Task: estimate the r2SCAN meta-GGA result for Fe3Ni2 (C2/m, no. 12) (+2.4% (100) biaxial strain).
Answer: largest spin moment on one atom 2.832 μB
In experiments on unstrained Fe0.6Ni0.4 (alloy, Fm-3m), the ordered moment is 2.44 μB (polycrystal, for Fe, 298 K, disordered, neutron scattering).

Q: What does DFT (PBE) give for GdO3Sc (Pnma, no. 62) ((001) biaxial strain, ε∥ = -1.5%, ε⊥ = 0)?
A: The largest spin moment on one atom is 6.774 μB, the energy relative to the unstrained cell is 7.506 meV/atom and the mean in-plane stress, positive in tension is -5.965 GPa.

Task: estimate the DFT (PBE) result for Cr2Ga6V3 (Pmmn, no. 59).
Answer: largest spin moment on one atom 1.070 μB

Task: estimate the r2SCAN meta-GGA result for FeLi3O12V4 (C2, no. 5).
Answer: largest spin moment on one atom 4.060 μB

Q: What does DFT (PBE) give for Rh2Sr8V3 (P-4m2, no. 115)?
A: The largest spin moment on one atom is 3.150 μB.

Task: estimate the r2SCAN meta-GGA result for CsF7HfMn (Cmcm, no. 63).
Answer: largest spin moment on one atom 4.650 μB

Task: estimate the DFT (PBE) result for Fe2GaMg3 (Fd-3m, no. 227).
Answer: largest spin moment on one atom 2.310 μB

Task: estimate the PBE+U result for Cr3CoAg3O8 (C2/m).
Answer: largest spin moment on one atom 2.920 μB